{"compound": "MgY2S3", "space_group": "P-3m1", "system": "neutral S vacancy (next to 6 Y), 24-atom cell, from the pure elements", "method": "DFT-LDA", "remark": "doubtful: it includes the strain energy of another functional's geometry", "energy of formation [eV]": 5.11}
{"compound": "tetragonal Cd₁₁Eu", "space_group": "I4₁/amd", "system": "neutral helium at an interstitial site (Heᵢ), 24-atom cell, Cd-rich", "method": "r²SCAN", "remark": "doubtful: it includes the strain energy of another functional's geometry", "energy of formation [eV]": 1.36}